Computed values

Compound & Case & Theory & Remark & Atoms-in-molecules (AIM) charge on N in the ground state [e] & Atoms-in-molecules (AIM) charge on N with the core vacancy present and its charge counted [e] & Increase in the adsorbate's Bader electron population with the core hole (an overestimate of the charge transfer) & Spread of initial-state N 1s binding-energy shifts over like sites (maximum minus minimum) [eV] \\
\hline
bare β-Si3N4 (0001) surface & N atom (bonded to 2 C and Hf, and to Si of the surface; one of 3 alike) of intact adsorbed Hf(NMe2)4, surface coverage 0.67 nm⁻² & r2SCAN on r2SCAN+rVV10 geometries & the surface is metastable, as it has a lower form; partly dissociated, with a bond stretched by over 18% & -1.51 & -1.32 & 0.22 & 0.06 \\